zinc-blende Ge0.5Si0.5, H substitutional on Ge
functional: DFT-r2SCAN
shortest H–Si separation, defect charge -2: 1.49 angstrom
off-center displacement of H (charge state -2): 1.21 angstrom

beta-silicon nitride, H substitutional on N, Wyckoff position 2c, coordinated by 3 Si at an average distance of 1.73 Å
functional: DD-RSH-CAM
shortest H–Si separation, defect charge +2: 1.77 angstrom
off-center displacement of H (charge state +2): 0.32 angstrom
shortest H–Si separation, defect charge 0: 1.42 angstrom
off-center displacement of H (charge state 0): 0.71 angstrom
shortest H–Si separation, defect charge -2: 1.57 angstrom
off-center displacement of H (charge state -2): 1.25 angstrom